gaseous Pd(NH2)(acac) (name: (acetylacetonato)(amido)palladium) was studied in binary-encounter-Bethe (BEB) theory on Hartree-Fock orbitals with an ωB97M-V threshold (remark: not checked against measurements), where its electron-impact ionisation rate coefficient for Maxwellian electrons at kT = 2 eV equals 5.6e-16 m³/s, its electron-impact ionisation rate coefficient for Maxwellian electrons at kT = 3 eV equals 4e-15 m³/s, its electron-impact ionisation rate coefficient for Maxwellian electrons at kT = 5 eV equals 2.5e-14 m³/s and its electron-impact ionisation rate coefficient for Maxwellian electrons at kT = 10 eV equals 1.3e-13 m³/s. gaseous SbCl3(NHMe2) (name: trichloro(dimethylamine)antimony) was studied in binary-encounter-Bethe (BEB) theory on G0W0 levels//ωB97X-D3(BJ) (remark: not checked against measurements), where its electron-impact ionisation rate coefficient for Maxwellian electrons at kT = 2 eV equals 6.2e-16 m³/s, its electron-impact ionisation rate coefficient for Maxwellian electrons at kT = 3 eV equals 5.2e-15 m³/s, its electron-impact ionisation rate coefficient for Maxwellian electrons at kT = 5 eV equals 3.4e-14 m³/s and its electron-impact ionisation rate coefficient for Maxwellian electrons at kT = 10 eV equals 1.7e-13 m³/s. Within binary-encounter-Bethe (BEB) theory on G0W0 levels//ωB97X-D3(BJ), gaseous isoprene (name: 2-methyl-1,3-butadiene) (remark: not checked against measurements) is found to have an electron-impact ionisation rate coefficient for Maxwellian electrons at kT = 2 eV of 3.6e-16 m³/s, an electron-impact ionisation rate coefficient for Maxwellian electrons at kT = 3 eV of 2.8e-15 m³/s, an electron-impact ionisation rate coefficient for Maxwellian electrons at kT = 5 eV of 1.8e-14 m³/s and an electron-impact ionisation rate coefficient for Maxwellian electrons at kT = 10 eV of 9.2e-14 m³/s. gaseous GaH3(NHMe2) (name: (dimethylamine)trihydridogallium) was studied in binary-encounter-Bethe (BEB) theory on G0W0 levels//ωB97X-D3(BJ) (remark: not checked against measurements), where its electron-impact ionisation rate coefficient for Maxwellian electrons at kT = 2 eV equals 3.5e-16 m³/s, its electron-impact ionisation rate coefficient for Maxwellian electrons at kT = 3 eV equals 2.8e-15 m³/s, its electron-impact ionisation rate coefficient for Maxwellian electrons at kT = 5 eV equals 1.8e-14 m³/s and its electron-impact ionisation rate coefficient for Maxwellian electrons at kT = 10 eV equals 9e-14 m³/s. Within binary-encounter-Bethe (BEB) theory on G0W0 levels//ωB97X-D3(BJ), gaseous Ru(C6H6)(C4H6) (name: (benzene)(butadiene)ruthenium) (remark: not checked against measurements) is found to have an electron-impact ionisation rate coefficient for Maxwellian electrons at kT = 2 eV of 2.5e-15 m³/s, an electron-impact ionisation rate coefficient for Maxwellian electrons at kT = 3 eV of 1.3e-14 m³/s, an electron-impact ionisation rate coefficient for Maxwellian electrons at kT = 5 eV of 6.4e-14 m³/s and an electron-impact ionisation rate coefficient for Maxwellian electrons at kT = 10 eV of 2.7e-13 m³/s. Within binary-encounter-Bethe (BEB) theory on G0W0 levels//ωB97X-D3(BJ), gaseous GaH(OMe) (name: hydrido(methoxo)gallium) (remark: not checked against measurements) is found to have an electron-impact ionisation rate coefficient for Maxwellian electrons at kT = 2 eV of 3.4e-16 m³/s, an electron-impact ionisation rate coefficient for Maxwellian electrons at kT = 3 eV of 2.2e-15 m³/s, an electron-impact ionisation rate coefficient for Maxwellian electrons at kT = 5 eV of 1.3e-14 m³/s and an electron-impact ionisation rate coefficient for Maxwellian electrons at kT = 10 eV of 6.1e-14 m³/s. gaseous HfCl4(NMe3) (name: tetrachloro(trimethylamine)hafnium) was studied in binary-encounter-Bethe (BEB) theory on G0W0 levels//ωB97X-D3(BJ) (remark: not checked against measurements), where its electron-impact ionisation rate coefficient for Maxwellian electrons at kT = 2 eV equals 5.1e-16 m³/s, its electron-impact ionisation rate coefficient for Maxwellian electrons at kT = 3 eV equals 5e-15 m³/s, its electron-impact ionisation rate coefficient for Maxwellian electrons at kT = 5 eV equals 3.6e-14 m³/s and its electron-impact ionisation rate coefficient for Maxwellian electrons at kT = 10 eV equals 2e-13 m³/s. Within binary-encounter-Bethe (BEB) theory on G0W0 levels//ωB97X-D3(BJ), gaseous MoHCl3 (name: trichlorohydridomolybdenum) (remark: not checked against measurements) is found to have an electron-impact ionisation rate coefficient for Maxwellian electrons at kT = 2 eV of 3.3e-16 m³/s, an electron-impact ionisation rate coefficient for Maxwellian electrons at kT = 3 eV of 3e-15 m³/s, an electron-impact ionisation rate coefficient for Maxwellian electrons at kT = 5 eV of 2.1e-14 m³/s and an electron-impact ionisation rate coefficient for Maxwellian electrons at kT = 10 eV of 1.1e-13 m³/s. Within binary-encounter-Bethe (BEB) theory on G0W0 levels//ωB97X-D3(BJ), gaseous WCl3 (name: tungsten trichloride) (remark: not checked against measurements) is found to have an electron-impact ionisation rate coefficient for Maxwellian electrons at kT = 2 eV of 4.8e-16 m³/s, an electron-impact ionisation rate coefficient for Maxwellian electrons at kT = 3 eV of 3.7e-15 m³/s, an electron-impact ionisation rate coefficient for Maxwellian electrons at kT = 5 eV of 2.4e-14 m³/s and an electron-impact ionisation rate coefficient for Maxwellian electrons at kT = 10 eV of 1.2e-13 m³/s.